First-principles data

r²SCAN gives the (210) Cd4BeS5 surface in I-4, No. 82 (S termination above Cd4BeS3, from the bulk band edges) an electron affinity of 4.34 eV.
HSE06 predicts that the (110) Cu2MgGeTe4 surface in I-42m, No. 121 (MgGeTe2 termination above Te, from the bulk band edges) has an electron affinity of 4.58 eV.